When YCuAg2 (space group #63) is calculated with DFT (r2SCAN), the real dielectric function ε1(633 nm) is -6.3 and the Im(ε) at 633 nm is 12.